Simulation summary

formula, space group, functional, result
rhombohedral intermetallic LiSc2Al3, #166, DFT-r2SCAN, atomic volume 18.0 Å3/atom
trigonal TiSi3O8, #154, DFT-r2SCAN, magnetization M 0.00 μB/atom
trigonal CoICl, #156, r2SCAN+U+rVV10, atomic volume 26.0 Å3/atom
monoclinic iron neptunium oxide FeNpO4, #13, DFT-r2SCAN, magnetization M 0.00 μB/atom
NaMgPtH6, F-43m, DFT-r2SCAN, atomic volume 8.8 Å3/atom
trigonal calcium chloride CaCl2, #164, r2SCAN+rVV10, K0 18 GPa
orthorhombic strontium lanthanum scandium oxide SrLaScO4, #39, DFT-PBE, magnetization M 0.00 μB/atom
CsCl-type YTl, #221, the RPA on formation and cohesion (on PBEsol's orbitals), ACFDT-RPA formation energy -0.45 eV per atom; RPA cohesive energy 3.53 eV per atom
orthorhombic cesium sodium mercury sulfide CsNaHg2S3, #25, DFT-HSE06, calculated bandgap energy 1.63 eV
cubic intermetallic ZrBe2, #227, DFT-PBE, magnetization M 0.00 μB/atom
tetragonal barium cadmium arsenide BaCd2As2, #139, DFT-r2SCAN, heat of formation -0.74 eV per atom
monoclinic yttrium cobalt ruthenium boride YCoRu3B4, #11, DFT-r2SCAN, K0 249 GPa
tetragonal cesium magnesium iodide Cs2MgI4, #139, HSEsol, calculated minimum direct band gap 3.91 eV; calculated Eg^SOC 3.41 eV; crystallographic density Dx 4.23 g/cc; energy relative to competing phases 12 meV per atom
A15 Ta3Si, -, DFT-r2SCAN, magnetization M 0.00 μB/atom
rhombohedral GeTe, -, r2SCAN+D4, exfoliation energy 21.6 meV/Å^2
triclinic AuTeBr7, #2, r2SCAN+rVV10, atomization energy per atom 2.14 eV per atom